Simulation summary

Si3N4, (0001) film, about 7 Å thick, with As for the outermost N / HSE06@PBE / IP: 5.86 eV
ordered In0.6Ga0.4P0.2As0.8 [#160], (11-20)-oriented surface, 8.4 Å film / vdW-DF / IP: 5.05 eV
TiCu [#123], (110)-oriented surface, 3.7 Å film / DFT (PBEsol) / DOS within ~0.2 eV of E_F: 1.492 states/eV per atom
ordered Mg0.5Zn0.5Se [#156], gallium substitutional on magnesium, 5.56% Ga / DFT (r2SCAN) / a-axis length: 4.106 Å / c-axis length: 6.731 Å / avg. dopant–NN distance (4 neighbors): 2.539 Å / ΔV_atom/V_atom: 0.213 %